Computed values

Calculations on Al2PuAmO6 [I-42m] with r2SCAN+U yield an aluminum electric field gradient (V_zz) of 0.70 ×10²¹ V/m², an Al quadrupolar asymmetry parameter η_Q of 0.00, a modulus of the aluminum nuclear quadrupole coupling e²Qq/h of 2.50 MHz and a max. NQR freq. (Al) of 0.749 MHz.